r²SCAN+rVV10 predicts that amorphous Si50La30Al20 oxynitride with 50% N (remark: a learned potential made the glass) has a dens. of 4.265 g/cc, a Young's modulus E of 119 GPa, an avg. CN of cations of 4.86, an average nearest-neighbor bond length of 2.088 angstrom and a formation energy of -2.30 eV atom⁻¹.